Task: estimate the PW6B95-D3(BJ)//ωB97X-D3(BJ) result for an intermediate of the gas-phase abstraction Ti(N(CH3)2)2Cl2 + H → Ti(N(CH3)2)2Cl + HCl (doublet, with both the old and the new bonds, off the path) (remark: not checked against measurements).
Answer: H − H(separated reactants) at 298 K -36.7 kJ mol⁻¹

Task: estimate the RPBE on r2SCAN geometries result for dissolved K in AlNi (Pm-3m) (rich limits set by the pure elements or spontaneous vacancies, ignoring other compounds) (remark: the same calculation in r2SCAN missed its lab check; may not be converged with the cell's size; this route is in doubt).
Answer: equilibrium Ea for Ni-vacancy-assisted diffusion from the ground-state site, Ni-rich 5.15 eV and Al-rich equilibrium activation enthalpy of diffusion via V_Ni, with its most stable site as the zero of energy 2.20 eV

Q: What does dielectric-dependent range-separated hybrid r2SCAN give for free-standing h-BN monolayer with an Zr adatom (remark: the electrons may not be bound; the conduction band edge is a weakly bound state; such values missed their lab check)?
A: The (−/0) charge transition level below the CBM is 0.79 eV.

Q: What does HSE06-D3//r2SCAN+rVV10 give for N2H4 adsorbed on bare In0.5Ga0.5As(110) (coverage 0.69 per nm², intact) (remark: the same calculation in r2SCAN+rVV10 missed its lab check; the alloy is an ordered stand-in)?
A: The adsorption energy (negative if bound) is -1.42 eV.

Q: What does HSE give for C on O's site in bixbyite In2O3 (Ia-3) (net spin 1 μB at charge +5 and 0 μB at charge +4, in a metastable form at charge +4) (remark: it has rearranged away from the named sites; one charge is never the lowest (negative U); the same atoms are lower as another defect; an unsure charge correction; the host also self-traps holes; from an extrapolated curve; such barriers missed their lab check, and real ones can be far lower)?
A: The Marcus barrier for valence-band hole capture by the +4 charge state is 0.22 eV.

Task: estimate the r2SCAN+rVV10 result for α-In2Se3-prototype monolayer AlInS2Se (top to bottom S-In-Se-Al-S) (the polar form is the one with its fourfold metal below, uniform polarization reversal at fixed lattice, starting with the fourfold metal below and sixfold above, s is the path length over all atoms) (remark: not checked against measurements).
Answer: voltage of the top-side vacuum with respect to the bottom-side vacuum at a path length s of 2.5 Å -0.09 V, voltage of the top-side vacuum with respect to the bottom-side vacuum at a path length s of 2.87 Å 0.51 V, voltage of the top-side vacuum with respect to the bottom-side vacuum at a path length s of 3.24 Å 0.95 V, voltage of the top-side vacuum with respect to the bottom-side vacuum at a path length s of 3.58 Å 1.22 V, voltage of the top-side vacuum with respect to the bottom-side vacuum at a path length s of 3.97 Å 1.43 V and voltage of the top-side vacuum with respect to the bottom-side vacuum at a path length s of 4.33 Å 1.53 V

Q: What does rev-vdW-DF2 give for the reaction Pt(CH2CHCH2)2* → Pt(CH2CHCH2)* + CH2CHCH2* on Si-terminated PtSi(011) (axes b < a < c) precovered with 5.7 I per nm² (1.58 nm² cell) (remark: the layer rearranges into a higher form than its reference, and a lower one may exist)?
A: The transition-state Pt–C bond length for the bond being broken is 2.93 Å, the magnitude of the imaginary frequency at the transition state in the rigid-slab approximation is 48 cm⁻¹, the q_ads(TS), net Bader charge is -1.54 e and the ΔZPE‡ (forward) is -0.04 eV.

Task: estimate the GGA-PBEsol result for the band of the O-H stretch of hydrogen-bonded OH bonded to Si (mixed with the O-H stretch of weakly hydrogen-bonded OH bonded to Hf and Si; the higher in wavenumber of 2 such; one mode per cell) at the reacting site after the step O-HfCl3* + glycol → O-HfCl2(OCH2CH2OH)* + HCl (earlier: HfCl4 binds at O-H and loses Cl as HCl) on α-cristobalite SiO2(101) surface with 4.9 single silanol groups per nm² (1.6 nm² cell) (remark: another conformer than in r2SCAN+rVV10; the product may have lower forms).
Answer: d_avg of the bonds involved in the stretching mode 0.985 Å

Q: What does r2SCAN+rVV10 give for the etch step F2(g) → F (on a further Si) + F (on the site's own Si), with the surface's Si-Si (the named bond) and Si-Si parted, and Si-H formed (the first reaction of F2 near the Si-Si back bond of (*Si)2SiF2; once the site has reacted with 1 HF) on H-terminated Si(111) with one H per top-layer Si atom (1.15 nm² cell) (remark: not checked against measurements)?
A: The initial-state adsorption energy E_ads (negative values indicate binding) is -0.11 eV and the reaction energy from the separated reactants to the product is -6.14 eV.

Q: What does LAK on r2SCAN geometries give for an In atom (bonded to 6 O; 3.91 Å from the defect) at an O vacancy with one H 2.3 Å away (charge -1; as H on metal; the missing O was bonded to 1 In and 3 Zn; the metals nearest to the vacant site are In at 1.9 Å, Zn at 2.0 Å, Zn at 2.2 Å, Zn at 2.2 Å and In at 3.0 Å) in indium zinc oxide (amorphous, 1 In per 1 Zn) (remark: such values missed their lab check, which had only other elements; a learned potential made the glass; it may ionize in a larger cell; metals trap two of the electrons, and in HSE06 such forms are almost never as stable as charge +1)?
A: The ¹¹⁵In NQCC (C_Q) is 164 MHz.

Task: estimate the GGA-PBEsol result for antisite disorder in RuAl (Pm-3m) (long-range order parameter 0.00, where 1 is ordered and 0 random, begun with parallel moments) (remark: a cell changed shape, which a film might not allow; it may no longer have this structure; relaxed without spin).
Answer: D_calc 7.67 g/cc and volumetric strain with respect to the ideal crystal with an equal number of sites (error bar of at least 0.5 percentage points) 5.1 %

Task: estimate the HSE06 on r2SCAN geometries result for Cu on Al's site at the P core of the 30° Shockley partial in AlP (F-43m) (Burgers vector 1/6⟨112⟩, line along ⟨110⟩, glide plane (111), core structure: glide set, with its core atoms paired along the line, one defect per 15.5 Å of line) (remark: not checked against measurements).
Answer: ground-state charge of the core-segregated defect with EF at the middle of the band gap -1 e, thermodynamically stable defect charge state in bulk, midgap Fermi level -1 e, +1/0 charge-state transition energy in the bulk crystal, away from the dislocation, referenced to the bulk valence band edge 0.16 eV, 0/-1 charge-state transition energy in the bulk crystal, away from the dislocation, referenced to the bulk valence band edge 0.63 eV and -1/-2 charge-state transition energy in the bulk crystal, away from the dislocation, referenced to the bulk valence band edge 1.35 eV

Task: estimate the transition-state theory on HSE06-D3(BJ)//r2SCAN+rVV10 result for the etch step (*Ge)2(*GeH)Ge• + HCl(g) → (*Ge)2(*GeH)GeCl + H(g) (the dangling bond taking Cl from HCl) on hydrogen-passivated Ge(100)-2×1 surface with one hydrogen atom on each dimer atom (1.28 nm² cell) (remark: this method missed its lab check on barriers; semilocal DFT tends to lower or remove radicals' barriers).
Answer: log10(r/s⁻¹) for barrier crossing per vacant site from the gas at 1 Torr and 25 °C -8.9, log10(r/s⁻¹) for barrier crossing per vacant site from the gas at 1 Torr and 250 °C -3.2, log10(r/s⁻¹) for barrier crossing per vacant site from the gas at 1 Torr and 600 °C 0.0, log10 of the rate constant in s⁻¹ for reaction from the adsorbed state at 25 °C -4.2, log10 of the rate constant in s⁻¹ for reaction from the adsorbed state at 250 °C 3.3 and log10 of the rate constant in s⁻¹ for reaction from the adsorbed state at 600 °C 7.3

Task: estimate the harmonic transition-state theory on rev-vdW-DF2 result for the reaction BF3* → BF2* + F* on Ir(100) (remark: this method missed its lab check on barriers).
Answer: log₁₀ of the forward rate constant kf (s⁻¹) at 200 °C 4.7, log₁₀ of the forward rate constant kf (s⁻¹) at 300 °C 5.8, log₁₀ of the forward rate constant kf (s⁻¹) at 400 °C 6.6, 300 °C reverse rate constant per site at unit coverages, log10(k/s⁻¹) 10.6 and log10 of the reaction probability per gas-surface collision at 300 °C -7.2

Q: What does r²SCAN give for the [1-100] symmetric tilt grain boundary with boundary plane (11-26) in hcp Hf (remark: a lower structure may exist)?
A: The closest Hf-Hf approach is 2.84 Å.

Task: estimate the HSE06 on r2SCAN geometries result for an O atom (bonded to 1 In and 2 Ga at 1.86 to 2.08 Å) in amorphous In-Ga oxide (In:Ga = 1:2) (defect-free, quenched sample 4) (remark: such values missed their lab check; a learned potential made the glass).
Answer: ¹⁷O QCC (C_Q) 4.32 MHz

Task: estimate the r2SCAN-D4//ωB97X-D3(BJ) result for an intermediate complex in the ligand exchange IrCl(CO)3 + SiH(CH3)3 → IrH(CO)3 + SiCl(CH3)3 in the gas phase (singlet, whose only reacting bonds are the old Ir-Cl and the new Ir-H) (remark: not checked against measurements).
Answer: H − H(separated reactants) at 298 K -57.5 kJ mol⁻¹

Task: estimate the transition-state theory on RPBE with r2SCAN+rVV10's prefactor result for a single W adatom on the Cu(111) surface whose outermost layer is one-quarter Ni (remark: not checked against measurements; the added element's arrangement is assumed; the prefactor is assumed, and may be tenfold off).
Answer: exchange rate per path with a surface atom at 25 °C 0.17 s⁻¹, exchange rate per path with a surface atom at 100 °C 68 s⁻¹, exchange rate per path with a surface atom at 250 °C 65000 s⁻¹ and exchange rate per path with a surface atom at 400 °C 2.9e+06 s⁻¹

Q: What does r²SCAN give for an In atom (bonded to 7 O at 2.07 to 2.44 Å) in a-In–Ga–Zn–O with cation ratio In:Ga:Zn = 2:1:1 (defect-free, quenched sample 8) (remark: such values missed their lab check, which had only other elements; a learned potential made the glass; the sign means little, as η is near 1)?
A: The ¹¹⁵In NQCC (C_Q) is -255 MHz and the EFG asymmetry parameter η is 0.96.

Task: estimate the HSE06 ΔSCF result for an O atom (bonded to 2 Si at 1.61 to 1.68 Å with an angle of 134°; 3.3 Å from the defect's centre; 0.8 Å into the amorphous SiO2 from the interface) at a Si dangling bond (backed by three Si) (charge -1; 0.5 Å into the Si0.75Ge0.25 from the interface) in a stack of SiO2/strained-Si0.75Ge0.25(001) (in-plane lattice constant of Si) (remark: atoms' shifts narrowly missed their lab check; one small model of the interface; the alloy is an ordered stand-in).
Answer: O 1s core-level shift relative to the same atom in the defect-free structure -0.58 eV

Task: estimate the TASK result for a single O vacancy near where HfO2 meets the Ga-terminated (001) face of GaAs (2.3 Å into the amorphous HfO2 from interface 2, the lower cation-terminated (001) face of GaAs against HfO2, at a site bonded to 3 Hf) (remark: one site in one model; one charge is only metastable; the defect moves or rebonds away from this site; a charge may be bound only by the small cell; the same calculation in HSE06 missed its lab check).
Answer: (+1/0) charge transition level above the VBM of GaAs 2.33 eV

Q: What does HSE give for vanadium incorporated on the arsenic sublattice in As2Se3 (C2/m) (on the 4i site with 6 Se neighbours at a mean 2.68 Å) (remark: this method missed its lab check on levels)?
A: The no-phonon line energy for hole trapping by the defect in charge state -1 is 0.74 eV, the lattice relaxation energy for hole capture by the -1 charge state is 0.22 eV, the average phonon energy for hole capture in charge state -1 is 22 meV, the S (Huang–Rhys, lower bound) for h⁺ capture at q = -1 is 10.1, the ΔEb (classical, nonradiative hole capture, q = -1) is 0.31 eV and the PL peak position for radiative hole capture by the -1 charge state is 0.52 eV.

Task: estimate the rev-vdW-DF2 result for an ordered monolayer of the phosphonic acid C12H11O3P (R-PO(OH)2 → RPO3H* + H*, R = biphenyl-4-yl, H* on a surface anion) on unpassivated (110) face of rutile-structured TiO2 (3.49 molecules per nm², 2 per cell) (remark: this kind of calculation missed its lab check; sensitive to the slab's thickness; such tilts were far too large; protons moved, so the layer isn't quite the equation's product).
Answer: mean polar angle of the tail axes w.r.t. the surface normal 38 °

Task: estimate the PBEsol on HSE06 geometries result for hafnium incorporated on the lanthanum sublattice next to a vacant lanthanum site in hexagonal La2O3 (P-3m1) (charge -1, spin 1/2, about C1 symmetry, nucleus: La with 7 O at 2.32 to 2.89 Å, 2.65 Å from the atom with the most spin) (remark: this charge is never the stable one; not fully relaxed).
Answer: site spin magnetisation (Voronoi-cell integration) -0.002 electrons